First-principles data

Within DFT (PBEsol), a fully strained (unrelaxed in-plane) epitaxial Fe layer on Ru(0001) (remark: the same calculation in r2SCAN+rVV10 missed its lab check on wetting; a layer relaxed to another structure in this method) is found to have an energy cost per atom of growing monolayer 2 from strain-free bulk metal of 0.08 eV and an energy cost per atom of growing monolayer 3 from strain-free bulk metal of 0.27 eV.